Ga$_{\mathrm{In}}$[0] (site 1 of 5) in Ga$_{2}$In$_{5}$PSb$_{6}$ (space group Cm) (periodic cell with 42 atoms) was studied in r2SCANh, where its computed highest occupied to lowest unoccupied eigenvalue gap equals 0.179 eV.

the Sn$_{2}$IrLa$_{6}$ (10$\bar{1}$0) surface (space group P$\bar{6}$2m) (thickness t = 7.3 Å) was studied in HISS (remark: doubtful: it includes the strain energy of another functional's geometry), where its surface energy per unit area equals 0.8 J m⁻².